Within PBE0-D3(BJ), gaseous PbEt3 is found to have a Pb-C internuclear separation (center-ligand) of 2.282 Å, an IAO atomic charge at the Pb centre of 0.65 e and a central-atom Pb charge from Bader charge analysis of 0.82 e.